Calculated properties

HISS run on trigonal Hf6C2O (P-31m) finished: calculated E_gap = 0.00 eV
LAK run on hexagonal AlN (P63/mmc) finished: calculated E_gap = 6.00 eV [experiment: AlN (wurtzite, P63mc): band gap 6.02 eV (298 K)]